DFT results

A Ru dopant on a Mg site (Ru(Mg)) in MgZn₇Se₈ [F-43m] (alloy with ordered site occupancies) was studied in DFT-r2SCAN, where its Bader charge of the Ru atom (defect charge +2) equals 0.57 e, its Bader charge of the Ru atom (defect charge +1) equals 0.55 e and its Bader charge of the Ru atom (defect charge -1) equals 0.35 e.